Calculated properties

SnSi4O9 (space group C2), at 4.5 GPa
functional: r2SCAN
remark: doubtful
orientationally averaged effective hole mass (harmonic average): 2.624 m_0

Ca2SiSe4 (space group P21/m), on the lattice of Ca2SiS4
functional: PBEsol
orientationally averaged effective hole mass (harmonic average): 0.371 m_0

PdS5 (space group C2/m)
functional: r2SCAN
remark: doubtful: it relaxed to a cell whose proportions differ from the given one's by over 8%
orientationally averaged effective hole mass (harmonic average): 0.275 m_0
G_Hill: 15.50 GPa
Young's modulus E in the Hill approximation: 38.99 GPa
Hill-averaged Poisson ratio: 0.258
longitudinal sound velocity vl (polycrystalline): 3.671 km/s

Mg3Nb2Se8 (space group C2/m)
functional: r2SCAN-L
remark: doubtful
orientationally averaged effective hole mass (harmonic average): 1.049 m_0